Calculated properties

ZnTe(110) covered by Na | r²SCAN with HSE06 band edges (remark: this method failed a lab check: a barrier's change between two contacts on one III–V crystal; this method failed a lab check: a barrier's change between two nitrides or other such compounds on Si or Ge) | electron Schottky barrier: 0.47 eV | hole Schottky barrier: 1.49 eV
PtTe₂ contact to monolayer PdSe₂ | r²SCAN+rVV10 with HSE06 band edges (remark: this method failed a lab check: a barrier's change between two contacts, against spectra) | electron Schottky barrier: 0.764 eV | hole Schottky barrier: 1.481 eV
cubic ScAs(100)/hexagonal LaSeF(10-10) contact | r²SCAN+rVV10 with HSE06 band edges (remark: this method failed a lab check: a barrier's change between two metals on one substrate) | electron Schottky barrier: 0.67 eV | hole Schottky barrier: 1.78 eV
C49 ZrSi₂(021)/cubic AlAs(110) contact | r²SCAN+rVV10 with HSE06 band edges (remark: this method failed a lab check: a barrier's change between two metals on one substrate) | electron Schottky barrier: 0.65 eV | hole Schottky barrier: 1.33 eV